## rupture of the Si–N linkage of Si(OH)F2–NHSiH3 (a molecular model of silicon nitride) by H3PO4 and H3O⁺ acting together in water, with 3 extra water molecules treated explicitly, 1 mol L⁻¹ preassembled etchant, via an associative pathway
ωB97M-V/SMD//B3LYP-D4 results
remark: this method missed its lab check; no saddle was found, so a constrained structure stands in for it
electronic energy of the third transition state relative to the separated reactants (Si-N breaks): -46.3 kJ/mol

## the aqueous cleavage of the Si-O bond of SiF3-OH by H3PO4, 3 further explicit waters, etchant at 1 mol/L, associative path
ωB97M-V/SMD//B3LYP-D4 results
remark: this method missed its lab check; no saddle was found, so a constrained structure stands in for it
electronic energy of the third transition state relative to the separated reactants (Si-O breaks): -20.9 kJ/mol